DFT results

Q: What does an independent-particle absorption spectrum (r2SCAN, shifted to HSE06's gap) give for La2I3Cl3 [P-6] (gap: HSE06, wavelength: 589, thickness: 500)?
A: The calculated absorption onset relative to the band gap is 0.05 eV, the optical constant n at 589 nm is 2.18 and the birefringence at 589 nm is 0.027.